Relaxed structures from a DFT study of SiH4 adsorbed on Si-terminated IrSi(011) (axes b < a < c) precovered with 5.7 F per nm²

They can include metastable forms and reference structures, such as a clean host or a free molecule. Learned potentials proposed many of the starting structures, and made any amorphous part.

A slab (F9H4Ir48Si49), relaxed in rev-vdW-DF2 with the first 48 atoms held:
110
Lattice="13.176 0 0 -5.5698 11.9409 0 0 0 25" pbc="T T F"
Si 6.923 2.416 6
Si -0.296 2.818 6
Si 2.237 5.401 6
Si 8.194 5.803 6
Si -2.449 8.386 6
Si 3.507 8.788 6
Si 6.04 11.371 6
Si -1.179 11.774 6
Ir 0.398 0.6 6.788
Ir 4.62 2.107 6.788
Ir 8.888 3.585 6.788
Ir -0.066 5.092 6.788
Ir 4.201 6.571 6.788
Ir 8.423 8.078 6.788
Ir -0.485 9.556 6.788
Ir 3.737 11.063 6.788
Ir 6.696 0.194 7.05
Ir 10.963 1.672 7.05
Ir 2.009 3.179 7.05
Ir 6.277 4.657 7.05
Ir -2.677 6.164 7.05
Ir 1.59 7.643 7.05
Ir 5.812 9.15 7.05
Ir -3.096 10.628 7.05
Si 2.703 0.961 7.837
Si 8.66 1.364 7.837
Si 11.193 3.947 7.837
Si 3.973 4.349 7.837
Si 6.506 6.932 7.837
Si -0.713 7.334 7.837
Si 1.82 9.917 7.837
Si 7.777 10.319 7.837
Si 12.434 0.724 8.916
Si 5.215 1.126 8.916
Si 7.747 3.709 8.916
Si 0.528 4.111 8.916
Si 3.061 6.694 8.916
Si 9.018 7.096 8.916
Si -1.625 9.68 8.916
Si 4.331 10.082 8.916
Ir 10.131 0.415 9.704
Ir 1.222 1.894 9.704
Ir 5.444 3.401 9.704
Ir 9.712 4.879 9.704
Ir 0.758 6.386 9.704
Ir 5.025 7.864 9.704
Ir -3.929 9.371 9.704
Ir 0.339 10.849 9.704
Ir 7.12 5.919 9.823
Ir 7.514 1.504 9.913
Ir -1.375 2.948 9.863
Ir 2.812 4.479 9.869
Ir 2.436 8.93 9.865
Ir 6.624 10.436 9.859
Ir -1.852 7.487 10.027
Ir -2.277 11.892 9.975
Si 7.309 8.191 10.639
Si 0.175 8.628 10.634
Si 3.505 2.271 10.693
Si 9.481 2.717 10.678
Si -1.233 5.241 10.691
Si 4.834 5.631 10.661
Si 2.618 11.227 10.699
Si -4.577 11.579 10.707
Si 0.105 2.035 11.874
Si 6.091 2.417 11.913
Si 1.372 5.43 11.894
Si 3.857 8.011 11.903
Si -3.358 8.377 11.878
Si -0.814 10.999 11.907
Si 5.193 11.374 11.904
Ir 10.925 1.754 12.366
Ir 1.51 7.765 12.414
Ir 5.908 9.142 12.367
Ir 6.796 0.181 12.505
Ir 2.132 3.217 12.451
Ir 6.251 4.712 12.49
Ir 3.639 5.754 12.646
Ir 4.132 1.269 12.694
Ir 8.374 2.839 12.726
Ir -0.55 4.24 12.653
Ir -2.739 6.063 12.694
Ir 7.909 7.264 12.709
Ir -1.109 8.693 12.73
Ir 3.264 10.226 12.679
Ir 7.462 11.748 12.703
Ir -3.12 10.69 12.846
Si 5.571 6.926 13.541
Si 9.013 0.599 13.55
Si 1.794 1.069 13.57
Si 4.346 3.564 13.559
Si 8.316 5.078 13.615
Si -0.363 6.484 13.552
Si 7.959 9.488 13.606
Si 1.016 9.861 13.558
Si 10.501 3.712 13.661
H -2.754 6.387 14.251
H -3.19 10.916 14.457
Si -1.92 9.59 14.738
F 9.185 0.569 15.146
F 5.481 7.079 15.136
F 1.657 1.228 15.169
F 4.474 3.556 15.159
F 8.244 5.178 15.223
F -0.195 6.464 15.154
F 7.939 9.484 15.219
F 1.09 9.872 15.171
F 10.622 3.68 15.26
H -2.723 8.652 15.57
H -1.206 10.571 15.593

A slab (F9H4Ir48Si49), relaxed in rev-vdW-DF2 with the first 48 atoms held:
110
Lattice="13.176 0 0 -5.5698 11.9409 0 0 0 25" pbc="T T F"
Si 6.923 2.416 6
Si -0.296 2.818 6
Si 2.237 5.401 6
Si 8.194 5.803 6
Si -2.449 8.386 6
Si 3.507 8.788 6
Si 6.04 11.371 6
Si -1.179 11.774 6
Ir 0.398 0.6 6.788
Ir 4.62 2.107 6.788
Ir 8.888 3.585 6.788
Ir -0.066 5.092 6.788
Ir 4.201 6.571 6.788
Ir 8.423 8.078 6.788
Ir -0.485 9.556 6.788
Ir 3.737 11.063 6.788
Ir 6.696 0.194 7.05
Ir 10.963 1.672 7.05
Ir 2.009 3.179 7.05
Ir 6.277 4.657 7.05
Ir -2.677 6.164 7.05
Ir 1.59 7.643 7.05
Ir 5.812 9.15 7.05
Ir -3.096 10.628 7.05
Si 2.703 0.961 7.837
Si 8.66 1.364 7.837
Si 11.193 3.947 7.837
Si 3.973 4.349 7.837
Si 6.506 6.932 7.837
Si -0.713 7.334 7.837
Si 1.82 9.917 7.837
Si 7.777 10.319 7.837
Si 12.434 0.724 8.916
Si 5.215 1.126 8.916
Si 7.747 3.709 8.916
Si 0.528 4.111 8.916
Si 3.061 6.694 8.916
Si 9.018 7.096 8.916
Si -1.625 9.68 8.916
Si 4.331 10.082 8.916
Ir 10.131 0.415 9.704
Ir 1.222 1.894 9.704
Ir 5.444 3.401 9.704
Ir 9.712 4.879 9.704
Ir 0.758 6.386 9.704
Ir 5.025 7.864 9.704
Ir -3.929 9.371 9.704
Ir 0.339 10.849 9.704
Ir 7.508 1.498 9.883
Ir -1.376 2.958 9.881
Ir 2.824 4.486 9.903
Ir 7.111 5.942 9.891
Ir -1.864 7.474 9.883
Ir 2.434 8.931 9.874
Ir 6.636 10.471 9.902
Ir -2.251 11.911 9.897
Si 3.486 2.274 10.73
Si 9.499 2.644 10.7
Si -1.174 5.253 10.704
Si 7.308 8.244 10.699
Si 0.135 8.619 10.696
Si 2.631 11.219 10.705
Si -4.549 11.613 10.74
Si 4.79 5.635 10.752
Si 0.129 2.109 11.851
Si 6.08 2.46 11.901
Si 8.617 5.066 11.925
Si 1.434 5.455 11.925
Si 3.95 8.035 11.93
Si -3.26 8.476 11.909
Si -0.767 11.082 11.94
Si 5.238 11.45 11.935
Ir 6.888 0.243 12.495
Ir 10.966 1.849 12.475
Ir 6.275 4.808 12.494
Ir -2.517 6.234 12.479
Ir 1.591 7.808 12.459
Ir 5.993 9.22 12.5
Ir -3.119 10.737 12.475
Ir 2.159 3.215 12.586
Ir 4.193 1.379 12.717
Ir 8.359 2.824 12.718
Ir -0.518 4.297 12.717
Ir 7.993 7.282 12.699
Ir -0.988 8.819 12.717
Ir 3.311 10.246 12.707
Ir 7.529 11.842 12.787
Ir 3.695 5.814 12.867
Si 9.078 0.605 13.586
Si 10.347 3.99 13.585
Si -0.319 6.592 13.561
Si 5.73 6.979 13.601
Si 8.177 9.576 13.606
Si 1.001 9.952 13.586
Si 4.404 3.588 13.652
Si 1.399 1.403 14.039
H 3.063 5.925 14.639
F 2.527 0.662 14.953
F 9.249 0.576 15.184
F 0.475 2.058 15.193
F 10.26 4.125 15.184
F -0.164 6.567 15.167
F 5.69 7.15 15.204
F 8.349 9.508 15.203
F 0.937 10.059 15.19
F 4.597 3.502 15.252
Si 2.776 5.973 16.182
H 1.75 4.923 16.399
H 2.285 7.356 16.407
H 4.058 5.692 16.866

A slab (F9H4Ir48Si49), relaxed in rev-vdW-DF2 with the first 48 atoms held:
110
Lattice="13.176 0 0 -5.5698 11.9409 0 0 0 25" pbc="T T F"
Si 6.923 2.416 6
Si -0.296 2.818 6
Si 2.237 5.401 6
Si 8.194 5.803 6
Si -2.449 8.386 6
Si 3.507 8.788 6
Si 6.04 11.371 6
Si -1.179 11.774 6
Ir 0.398 0.6 6.788
Ir 4.62 2.107 6.788
Ir 8.888 3.585 6.788
Ir -0.066 5.092 6.788
Ir 4.201 6.571 6.788
Ir 8.423 8.078 6.788
Ir -0.485 9.556 6.788
Ir 3.737 11.063 6.788
Ir 6.696 0.194 7.05
Ir 10.963 1.672 7.05
Ir 2.009 3.179 7.05
Ir 6.277 4.657 7.05
Ir -2.677 6.164 7.05
Ir 1.59 7.643 7.05
Ir 5.812 9.15 7.05
Ir -3.096 10.628 7.05
Si 2.703 0.961 7.837
Si 8.66 1.364 7.837
Si 11.193 3.947 7.837
Si 3.973 4.349 7.837
Si 6.506 6.932 7.837
Si -0.713 7.334 7.837
Si 1.82 9.917 7.837
Si 7.777 10.319 7.837
Si 12.434 0.724 8.916
Si 5.215 1.126 8.916
Si 7.747 3.709 8.916
Si 0.528 4.111 8.916
Si 3.061 6.694 8.916
Si 9.018 7.096 8.916
Si -1.625 9.68 8.916
Si 4.331 10.082 8.916
Ir 10.131 0.415 9.704
Ir 1.222 1.894 9.704
Ir 5.444 3.401 9.704
Ir 9.712 4.879 9.704
Ir 0.758 6.386 9.704
Ir 5.025 7.864 9.704
Ir -3.929 9.371 9.704
Ir 0.339 10.849 9.704
Ir 2.427 8.908 9.836
Ir 7.507 1.489 9.867
Ir -1.369 2.963 9.877
Ir 2.829 4.49 9.907
Ir 7.126 5.938 9.87
Ir -1.853 7.489 9.9
Ir 6.617 10.445 9.91
Ir -2.272 11.908 9.968
Si 2.623 11.186 10.648
Si 3.495 2.272 10.736
Si 9.507 2.638 10.679
Si -1.189 5.263 10.711
Si 4.807 5.692 10.682
Si 7.27 8.239 10.686
Si -4.55 11.584 10.711
Si 0.123 8.636 10.76
Si 0.13 2.097 11.883
Si 6.05 2.424 11.927
Si 8.665 5.041 11.909
Si 1.449 5.479 11.89
Si -3.243 8.518 11.907
Si -0.78 11.01 11.873
Si 5.259 11.381 11.901
Ir 6.851 0.215 12.426
Ir 10.971 1.801 12.441
Ir 6.277 4.76 12.381
Ir 2.158 3.262 12.524
Ir -2.505 6.247 12.51
Ir 1.634 7.755 12.537
Ir 5.821 9.062 12.511
Ir 8.004 7.26 12.645
Ir 8.36 2.801 12.685
Ir -0.511 4.29 12.706
Ir 3.738 5.878 12.741
Ir 3.321 10.29 12.696
Ir 7.522 11.781 12.716
Ir 4.133 1.302 12.785
Ir -3.047 10.723 12.933
Ir -0.939 8.799 12.983
Si 9.05 0.603 13.556
Si 4.364 3.643 13.581
Si 10.374 3.94 13.559
Si -0.227 6.526 13.609
Si 5.886 6.762 13.648
Si 3.748 8.137 13.63
Si 7.963 9.505 13.604
Si 1.055 10.012 13.619
Si 1.758 1.119 13.654
H -2.043 11.829 13.881
H -1.04 8.495 14.659
Si -2.395 9.543 14.896
F 9.185 0.579 15.156
F 1.606 1.283 15.246
F 4.539 3.628 15.177
F 10.267 4.084 15.156
F 0.007 6.377 15.197
F 6.032 6.707 15.244
F 3.67 8.215 15.237
F 7.759 9.584 15.207
F 1.048 10.176 15.22
H -3.26 8.472 15.451
H -1.82 10.386 15.978

A slab (F9H4Ir48Si49), relaxed in rev-vdW-DF2 with the first 48 atoms held:
110
Lattice="13.176 0 0 -5.5698 11.9409 0 0 0 27.5" pbc="T T F"
Si 6.923 2.416 6
Si -0.296 2.818 6
Si 2.237 5.401 6
Si 8.194 5.803 6
Si -2.449 8.386 6
Si 3.507 8.788 6
Si 6.04 11.371 6
Si -1.179 11.774 6
Ir 0.398 0.6 6.788
Ir 4.62 2.107 6.788
Ir 8.888 3.585 6.788
Ir -0.066 5.092 6.788
Ir 4.201 6.571 6.788
Ir 8.423 8.078 6.788
Ir -0.485 9.556 6.788
Ir 3.737 11.063 6.788
Ir 6.696 0.194 7.05
Ir 10.963 1.672 7.05
Ir 2.009 3.179 7.05
Ir 6.277 4.657 7.05
Ir -2.677 6.164 7.05
Ir 1.59 7.643 7.05
Ir 5.812 9.15 7.05
Ir -3.096 10.628 7.05
Si 2.703 0.961 7.837
Si 8.66 1.364 7.837
Si 11.193 3.947 7.837
Si 3.973 4.349 7.837
Si 6.506 6.932 7.837
Si -0.713 7.334 7.837
Si 1.82 9.917 7.837
Si 7.777 10.319 7.837
Si 12.434 0.724 8.916
Si 5.215 1.126 8.916
Si 7.747 3.709 8.916
Si 0.528 4.111 8.916
Si 3.061 6.694 8.916
Si 9.018 7.096 8.916
Si -1.625 9.68 8.916
Si 4.331 10.082 8.916
Ir 10.131 0.415 9.704
Ir 1.222 1.894 9.704
Ir 5.444 3.401 9.704
Ir 9.712 4.879 9.704
Ir 0.758 6.386 9.704
Ir 5.025 7.864 9.704
Ir -3.929 9.371 9.704
Ir 0.339 10.849 9.704
Ir 7.507 1.499 9.885
Ir -1.377 2.96 9.882
Ir 2.818 4.481 9.895
Ir 7.12 5.947 9.885
Ir -1.865 7.474 9.886
Ir 2.435 8.932 9.883
Ir 6.636 10.47 9.905
Ir -2.252 11.912 9.9
Si 3.493 2.269 10.73
Si 9.497 2.645 10.699
Si -1.183 5.254 10.712
Si 4.817 5.625 10.694
Si 7.309 8.245 10.712
Si 0.134 8.617 10.703
Si 2.63 11.222 10.708
Si -4.547 11.609 10.745
Si 0.11 2.108 11.847
Si 6.075 2.462 11.914
Si 8.616 5.072 11.933
Si 1.4 5.454 11.926
Si 3.954 8.06 11.934
Si -3.267 8.469 11.915
Si -0.772 11.088 11.946
Si 5.242 11.452 11.937
Ir 6.886 0.245 12.501
Ir 10.958 1.849 12.475
Ir 6.266 4.808 12.47
Ir -2.522 6.237 12.496
Ir 1.602 7.8 12.474
Ir 5.992 9.225 12.517
Ir -3.12 10.727 12.48
Ir 2.144 3.215 12.567
Ir 4.193 1.396 12.732
Ir 8.357 2.826 12.717
Ir -0.534 4.296 12.727
Ir 3.675 5.809 12.71
Ir 7.979 7.286 12.718
Ir -0.984 8.815 12.723
Ir 3.309 10.258 12.715
Ir 7.533 11.844 12.791
Si 9.078 0.612 13.597
Si 10.337 3.989 13.599
Si -0.312 6.59 13.587
Si 5.678 6.952 13.589
Si 8.178 9.576 13.622
Si 0.997 9.95 13.589
Si 4.346 3.63 13.652
Si 1.383 1.431 14.045
F 2.528 0.7 14.943
F 9.255 0.581 15.191
F 0.435 2.055 15.192
F 4.535 3.641 15.245
F 10.247 4.118 15.196
F -0.139 6.56 15.183
F 5.592 7.079 15.186
F 8.337 9.518 15.219
F 0.931 10.066 15.188
H 1.693 4.171 17.176
H -0.63 4.502 17.813
Si 0.784 4.789 18.185
H 1.006 6.262 18.207
H 1.075 4.219 19.529
